First-principles data

r²SCAN predicts that GaInSc$_2$Y$_4$N$_8$ (No. 8) (remark: doubtful: it includes the strain energy of another functional's geometry) has an energy of mixing from Y2ScInN4 and Y2ScGaN4 in the C2/m structure of 3.398 meV/atom.